Mn2BiTe (space group P-6m2, hexagonal)
functional: r²SCAN
3d-projected electron count per Mn site in the occupied bands: 5.5
occupied Mn 3d band center relative to the Fermi level: -3.58 eV
6s-projected electron count per Bi site in the occupied bands: 1.9
occupied Bi 6s band center relative to the Fermi level: -10.99 eV
6p-projected electron count per Bi site in the occupied bands: 3.9
occupied Bi 6p band center relative to the Fermi level: -2.57 eV

Tl4UO2(PO4)2 (space group P42/nmc, tetragonal)
functional: r²SCAN
5f-projected electron count per U site in the occupied bands: 2.5
normalized first moment of the occupied U 5f projected density of states about the VBM: -2.24 eV
3p-projected electron count per P site in the occupied bands: 1.1
normalized first moment of the occupied P 3p projected density of states about the VBM: -5.00 eV
2p-projected electron count per O site in the occupied bands: 4.8
normalized first moment of the occupied O 2p projected density of states about the VBM: -2.75 eV

Ca4InSi3 (space group Pmm2)
functional: r²SCAN
volume per atom: 25.6 A^3/atom

SrNiReO6 (space group C2, monoclinic)
functional: r2SCAN+U
mean Ni spin magnetic moment including the spin polarization it induces: 1 Bohr magnetons

Rb2NbBr6 (space group I4/mmm)
functional: r2SCAN+rVV10
shortest Nb–Br bond length: 2.53 angstrom
shortest Rb–Br bond length: 3.67 angstrom

LaIr3Ge2 (space group P6/mmm, hexagonal)
functional: r²SCAN
N_5d(EF) of La in states/(eV·La atom): 0.18
N_4f(EF) of La in states/(eV·La atom): 0.033
N_5d(EF) of Ir in states/(eV·Ir atom): 0.22
N_4s(EF) of Ge in states/(eV·Ge atom): 0.028
N_4p(EF) of Ge in states/(eV·Ge atom): 0.12

KMnNpO6 (space group P312)
functional: r²SCAN
shortest Mn–O bond length: 1.90 angstrom
shortest Np–O bond length: 2.01 angstrom
shortest K–O bond length: 2.74 angstrom

NbSeI3 (space group C2/c, monoclinic)
functional: r2SCAN+rVV10
conduction-band density-of-states effective mass: 5.0 m_e
effective density of states for electrons at T = 300 K: 2.8e+20 cm⁻³
ΔE to next CB: 0.01 eV
hole effective mass mh*: 2.6 m_e
mh* (DOS): 3.2 m_e
VB effective density of states at 300 K: 1.4e+20 cm⁻³

Ac2NiScO6 (space group C2/m, monoclinic)
functional: r2SCAN+U
calculated band-gap energy: 0.80 eV

In2O3 (space group P63/mmc)
functional: HSE
calculated Eg (direct): 2.63 eV
calculated band gap with SOC: 2.17 eV
observed: In2O3 (bixbyite): band gap = 2.7 eV (approximate, at zone centre, ARPES); In2O3 (bixbyite, Ia-3): band gap = 2.9 eV

Sc2MnRh5B2 (space group P4/mbm, tetragonal)
functional: r²SCAN
electric field gradient Vzz at Sc: 1.91 ×10²¹ V/m²
asymmetry parameter η of the Sc EFG tensor: 0.78
magnitude of the Sc quadrupole coupling constant: 10.2 MHz
highest ν_NQR(Sc): 2.04 MHz
electric field gradient Vzz at Mn: -0.20 ×10²¹ V/m²
asymmetry parameter η of the Mn EFG tensor: 0.00

(CH3NH3)2KRuBr6 (space group P-3m1, trigonal)
functional: r2SCAN+rVV10
VB effective density of states at 300 K: 3e+20 cm⁻³
VB1–VB2 splitting in the spin channel of the VBM: 0.00 eV
energy spacing ΔE between the α- and β-spin valence-band tops: 0.35 eV